DFT results

r2SCAN gives B82-Zr₂Al a shear modulus of 59 GPa and a Young's modulus of 149 GPa.
r2SCAN gives a neutral Co vacancy in MnCoRhSb (F-43m) a change of the net moment by a vacancy of -2.99 μB.
GW (G0W0@r2SCAN) gives orthorhombic potassium cadmium trifluoride (KCdF₃) (Pnma) (start: r²SCAN) a computed band gap of 7.89 eV.
r2SCAN gives monoclinic cerium zirconium oxide (Ce₂ZrO₆) (C2/c) a volume of 12.7 Å³/atom.
r2SCAN gives the (110) surface plane of orthorhombic magnesium zinc sulfide (Mg₂ZnS₃) (Cmc2₁) an ionization potential of 6.73 eV.
r2SCAN predicts that Sr2Ni2BN3 (P4/mmm) (remark: the magnetic order is undecided) has a largest atomic moment of 0.56 μB, a magnetisation of 0.12 T, a size of the spin polarisation at Fermi level of 38 % and a lead of parallel spins over the best other order of 0.0 meV per magnetic atom.
r2SCAN predicts that rhombohedral Ti₃PdPt₃AlGe₄ (R3m) has a density of 9.14 g/cm³, an energy above competing phases of 73 meV/atom, a cohesive energy of 5.34 eV/atom and a states at Fermi level of 0.24 per eV per atom.
r2SCAN predicts that trigonal copper(II) sulphide (CuS) (P3̄m1) has a magnetic moment of 0.00 μB/atom.
r2SCAN predicts that triclinic Rb₂TeCl₂F₄ (P1̄) has a formation energy of -2.27 eV/atom.
r2SCAN predicts that Cs2KSc9Hf6N18 (P-31m) has a formation energy of -1.84 eV/atom.
HSE06 predicts that orthorhombic K₂BeSiS₄ (Fddd) has a computed band gap of 4.38 eV.
r2SCAN+rVV10 predicts that tetragonal magnesium rhodium gold antimonide (Mg₂RhAuSb₂) (I4̄2d) has a volume of 20.9 Å³/atom.
r2SCAN gives rhombohedral lithium gallium aluminum oxide (Li₄GaAl₃O₈) (R3̄m) a bulk modulus of 165 GPa.
evGW0 from r2SCAN predicts that Na2O (Fm-3m) has a least direct gap by evGW0 of 4.92 eV.
r2SCAN predicts that PbPoO3 (P21/c) has a bulk modulus of 44 GPa.
r2SCAN+rVV10 gives tetragonal AgMgCdAlS₄ (I4̄) a magnetic moment of 0.00 μB/atom.